Compound  Case  Theory  Remark  Result
slab of Al0.25Ga0.75N with Si3N4-covered polar faces  N vacancy (charge +3; 5.8 Å into the Al0.25Ga0.75N from the interface at the N face (000-1) of Al0.25Ga0.75N; nearest its centre are Al at 2.4 Å, Ga at 2.4 Å and Ga at 2.4 Å) in a stack  PBEsol on HSE06 geometries  atoms' shifts narrowly missed their lab check; one small model of the interface  defect-induced initial-state ΔEB(Ga 2p) for one atom at a distance of 3.3 Å from the defect center 1.21 eV
GaN(1-100) with an overlayer of SiO2  N vacancy (charge +3; 0.6 Å into the GaN from the interface; nearest its centre are O at 0.3 Å, Ga at 2.0 Å and Ga at 2.0 Å) in a stack  PBEsol on HSE06 geometries  atoms' shifts narrowly missed their lab check; one small model of the interface; includes a wider rearrangement of the stack; atoms move off their sites  defect-induced initial-state ΔEB(Ga 2p) for one atom at a distance of 3.1 Å from the defect center 1.44 eV; defect-induced initial-state N 1s binding-energy shift averaged over 2 atoms 3.1 Å from the defect center (lower-valued of 2 site types at that distance) 1.14 eV; defect-induced N 1s BE shift without final-state effects (one atom 3.1 Å from the defect center, higher signed value of the 2 site types there) 1.35 eV; defect-induced initial-state ΔEB(N 1s) for one atom at a distance of 3.2 Å from the defect center 0.93 eV; defect-induced initial-state ΔEB(O 1s) for one atom at a distance of 3.2 Å from the defect center 2.61 eV; defect-induced ΔEB(N 1s) (initial state, one atom 3.3 Å from the defect center, 3rd highest of 3 distinct values there) 0.87 eV